Calculated properties

r²SCAN on HSE06 geometries predicts that the point defect Ag_{Si} in β-SiC (3C polytype, charge 0, spin 3/2, about Td symmetry, nucleus: C with 3 Si at 1.85 Å and 1 Ag at 2.14 Å, 2.14 Å from the atom with the most spin, mean of 4 alike) (remark: in a test radical the isotropic part was over 25% off the all-electron value) has an isotropic HFCC for ¹³C of 22.9 MHz and an anisotropic ¹³C HFC A_aniso (A∥ = A_iso + 2A_aniso) of 12.9 MHz.
HSE06 gives Be_{C}–O_{C} in diamond (C) (charge -1, spin 1/2, about Cs symmetry, nucleus: C with 4 C at 1.49 to 1.55 Å, 1.49 Å from the atom with the most spin) an isotropic HFCC for ¹³C of -27.8 MHz, an anisotropic ¹³C HFC A_aniso (A∥ = A_iso + 2A_aniso) of 1.01 MHz, a spin-up minus spin-down electron count in the atom's Voronoi cell of -0.005 electrons, a s-orbital spin population in the atom's PAW sphere of -0.004 electrons and a net p-electron spin within the atom's projector augmented-wave sphere of -0.018 electrons.